Calculations on an O atom (neighbours Ga at 1.82 Å (which has 4 O), Ga at 1.84 Å (4 O), Ga at 2.01 Å (5 O); 2.35 Å from the defect) at interstitial H (charge -1; as H on metal; nearest metals In at 1.7 Å, Ga at 1.9 Å, Ga at 2.9 Å, In at 3.4 Å and In at 3.5 Å) in InGaZnO$_4$ in the amorphous phase with r2SCAN (remark: such values missed their lab check; a learned potential made the glass; usually not the lowest form at this charge) yield a ¹⁷O quadrupolar coupling constant C_Q of 5.03 MHz and an asymmetry parameter η of the electric field gradient tensor of 0.63.